DFT results

Compound	Symmetry	Case	Theory	Theoretical E_gap [eV]
MgGe2HfO5	P3m1	at 0.5 GPa	rVV10	0.81